Simulation summary

* HfTiNi2SiGe (Cm): HSE06 energy of mixing from HfTiNi2Si2 and HfTiNi2Ge2 in the R3m structure -0.250 meV/atom